Calculated properties

Q: What does rev-vdW-DF2 give for Ca2N [R-3m]?
A: The total magnetic moment per atom is 0.00 Bohr magnetons per atom.

Q: What does r2SCAN+rVV10 give for LiSn3 [Pm-3m]?
A: The total magnetic moment per atom is 0.00 Bohr magnetons per atom.